silver chromium thiophosphate (AgCrP₂S₆) (C2/c) by r2SCAN+rVV10 -> bulk modulus 35 GPa
BeHfTe (beryllium hafnium telluride) (P4/nmm) by r2SCAN+rVV10 -> bulk modulus 47 GPa
Zr₅TiN₆ (zirconium titanium nitride) (Cmcm) by DFT-r2SCAN -> bulk modulus 257 GPa
Dy₃Se₂ (dysprosium selenide) (R-3m) by r2SCAN+rVV10 -> bulk modulus 72 GPa
AgZnGaS₃ (silver zinc gallium sulfide) (Cm) by r2SCAN+rVV10 -> bulk modulus 75 GPa
Ta-Nb compound TaNb (Pm-3m) by DFT-r2SCAN -> bulk modulus 189 GPa
Ca-Zr-Ir compound CaZr₂Ir₂ (I4/mmm) by DFT-r2SCAN -> bulk modulus 96 GPa
Gd₂Zr₂N₃ (gadolinium zirconium nitride) (C2/m) by DFT-r2SCAN -> bulk modulus 152 GPa
Ba₄SbCl₅ (Pmn2₁) by DFT-r2SCAN -> bulk modulus 28 GPa
wurtzite indium nitride (P6₃mc) by DFT-r2SCAN -> bulk modulus 140 GPa; vs lab value: bulk modulus 125.5 GPa (wurtzite, fitted with unusually high pressure derivative 12.7, angle-dispersive X-ray diffraction)
ScHf₅N₆ (scandium hafnium nitride) (R-3m) by DFT-r2SCAN -> bulk modulus 264 GPa
Pd₃In₂As (palladium indium arsenide) (Cmcm) by DFT-r2SCAN -> bulk modulus 118 GPa
In7Ga8Al16CrO48 (C2) by DFT-r2SCAN -> bulk modulus 124 GPa
Na₂MnSnO₄ (sodium manganese tin oxide) (P2/c) by r2SCAN+U -> bulk modulus 105 GPa
MgB (R-3m) by r2SCAN+rVV10 -> bulk modulus 96 GPa
TiGaSi (titanium gallium silicide) (Cmcm) by DFT-r2SCAN -> bulk modulus 126 GPa